Computed values

With ωB97M-V//ωB97X-D3(BJ), we obtain for gaseous W(CO)5(thf) (name: pentacarbonyl(tetrahydrofuran)tungsten) a C 2p character of the added electron's orbital in the dissociated anion of 45 %, an O 2p character of the added electron's orbital in the dissociated anion of 20 %, a W 5d character of the added electron's orbital in the dissociated anion of 20 %, a fraction of the fragmented anion's excess-electron orbital lying outside the occupied free-atom shells of 8 % and an RMS orbital radius r_rms of the additional electron in the fragmented negative ion of 2.2 angstrom.